First-principles data

When copper at the nickel position (CuNi) (9-fold site) in Ni₄TiMg₃ (P4/mmm, no. 123) (1 in 16) is calculated with DFT (PBEsol), the substitution energy E_sub is 0.5 eV.
We ran DFT (PBEsol) on Ag substituting for In (site 2 of 2) in InSb-IV (Cmcm) (1 in 12) (remark: doubtful) and found that its substitution energy E_sub is 0.5 eV.
When indium at the germanium position (InGe) (site 3 of 3) in AgPt₃Sr₂Ge₄ (C222, no. 21) (1 in 12) is calculated with r²SCAN+SOC (remark: doubtful: it includes the strain energy of another functional's geometry), the substitution energy E_sub is 0.0 eV.
We ran r2SCAN meta-GGA on aluminum at the gallium position (Al(Ga)) in GaFe₆V (P4/mmm, no. 123) (1 in 4) (remark: doubtful) and found that its substitution energy E_sub is -0.3 eV.
When zinc at the indium position (ZnIn) in InAgTe₂ (I4̄2d, no. 122) (1 in 8) is calculated with rev-vdW-DF2 (remark: doubtful: it includes the strain energy of another functional's geometry), the substitution energy E_sub is 0.2 eV.
We ran r2SCAN meta-GGA on Nb substituting for Cd in Ag2CdSiS4 (Pmn21) (1 in 4) and found that its substitution energy E_sub is 1.8 eV.
When tin at the magnesium position (SnMg) in Mg₂BaGe₂ (I4/mmm, no. 139) (1 in 10) is calculated with r2SCAN meta-GGA, the substitution energy E_sub is 0.9 eV.
When germanium at the tin position (GeSn) (site 2 of 2) in Sn₃Pd₁₂Nb (P4/mmm, no. 123) (1 in 6) is calculated with PET-OMat-S (machine-learned potential), the substitution energy E_sub is 0.6 eV.
When vanadium at the tantalum position (4-fold site) in W₂Ta₂S₇Te (P1, no. 1) (1 in 4) is calculated with SevenNet-0 (machine-learned potential) (remark: doubtful: it includes the strain energy of another functional's geometry), the substitution energy E_sub is 0.3 eV.
We ran PET-OMat-S (machine-learned potential) on titanium at the scandium position (TiSc) in Al₈CoSc₂ (P4/mmm, no. 123) (1 in 8) and found that its substitution energy E_sub is 0.3 eV.
We ran r2SCAN meta-GGA on As substituting for Se (site 1 of 2) in a sheet of ReSeTe (1 in 12) and found that its substitution energy E_sub is 1.0 eV.
When indium at the tin position (InSn) in Sn₄AuPd (P4/mmm, no. 123) (1 in 16) is calculated with DFT (PBEsol), the substitution energy E_sub is -0.2 eV.